compound  space group  case  method  remark  result
gaseous ScH2⁻  -  singlet, anion of: scandium dihydride  ωB97X-D3(BJ)  -  mode 1 harmonic frequency (3 modes sorted low to high) 428 cm-1; mode 2 harmonic frequency (3 modes sorted low to high) 1262 cm-1; mode 3 harmonic frequency (3 modes sorted low to high) 1286 cm-1
diamond cubic Si  Fd-3m  interstitial H next to interstitial N, charge 0, C1 symmetry, local vibrational mode: the 2nd highest of 4, a bend or wag of H across its bond to N  HSE06 at r2SCAN's lattice  the structure may be metastable in r2SCAN  harmonic frequency calculated in the 64-atom host supercell with one k-point 1236 cm-1
amorphous SiO2 surface with 4.1 OH groups per nm²  -  band of the O-H stretch of hydrogen-bonded OH bonded to Si (the higher in wavenumber of 2 such; 2 modes per cell) at the reacting site after the step O-SiHCl2* + H2O → O-SiHCl(OH)* + HCl (earlier: SiHCl3 binds at O-H and loses Cl as HCl), cell area 1.5 nm²  r2SCAN+rVV10  such values missed their lab check in r2SCAN+rVV10; one small patch, and a learned potential made the glass; the product may have lower forms  ω_harm (intensity-weighted mean) 3474 cm-1; harmonic frequency with H replaced by D 2532 cm-1
β-Si3N4  P63/m  C on N's site next to Ge on Si's site, charge -1, C1 symmetry, local vibrational mode: the only one  HSE06 at r2SCAN's lattice  -  vibrational frequency in the harmonic approximation 1196 cm-1